First-principles data

We ran MACE-MPA-0 (machine-learned potential) on a Ga dopant on a Si site in YMo2Si2C [#123] (1-in-16 replacement) and found that its substitution energy is 0.18 eV.

When the (100) surface plane of Ba2AuSe [#59] (9.1 Å thick) is calculated with HSEsol, the mean density of states in a window of roughly ±0.2 eV centred on EF is 0.502 states/eV per atom.

We ran rev-vdW-DF2 on a Bi dopant on a Ge site in Fe3Ge [#221] (1-in-8 replacement) (remark: doubtful: it includes the strain energy of another functional's geometry) and found that its substitution energy is 2.67 eV.

We ran DFT-r2SCAN on the (10-10) surface plane of Ba3FeSb2O6 [#164] (10.0 Å thick) (remark: not the ground state) and found that its mean NN distance is 2.149 Å, its vertical distance between the film's topmost and bottommost nuclei is 8.877 Å and its minimum nearest-neighbour distance is 1.830 Å.

We ran HISS on the (11-20) surface of Zr4CN3 [P-3m1] (4.8 Å film) and found that its work function is 3.51 eV.

We ran MACE-MPA-0+D3(BJ) (machine-learned potential) on TaS2H [R3m] and found that its stiffness matrix element C44 is 8.03 GPa and its isotropic Poisson ratio (VRH) is 0.248.

When a Ta dopant on a Ti site (next to 9 Pd and 5 Ti) in Ti3Pd5 [#123] (1-in-12 replacement) is calculated with DFT-r2SCAN, the mean density of states in a window of roughly ±0.4 eV centred on EF is 0.707 states/eV per atom.

When an Au dopant on a Rh site in L12 TiRh3 (1-in-24 replacement) is calculated with rev-vdW-DF2, the mean density of states in a window of roughly ±0.4 eV centred on EF is 0.842 states/eV per atom.

When the (100) surface of Nb2W8Mo [C2/m] (15.6 Å film) is calculated with rev-vdW-DF2, the mean density of states in a window of roughly ±0.2 eV centred on EF is 0.651 states/eV per atom.

When a (001) film of In2HfO5 (film thickness ~11 Å, plane indexed on the ordered lattice, V replacing the outermost In atoms) is calculated with DFT-PBEsol, the mean NN distance is 1.971 Å, the distance between the outermost atomic planes is 8.226 Å and the first-neighbor distance from a substitutional site to the film's host atoms is 1.730 Å.

We ran SevenNet-0 (machine-learned potential) on a neutral vanadium antisite on the Ga site (site 1 of 2) in V12Ga3Sn [#47] (32-atom host supercell, chemical potentials taken from the elemental phases) and found that its formation energy is 0.63 eV.

When CuAs2Se [#156] is calculated with r2SCAN+D3(BJ), the mean density of states in a window of roughly ±0.2 eV centred on EF is 0.391 states/eV per atom and the ⟨vF⟩ is 5.618 10⁵ m/s.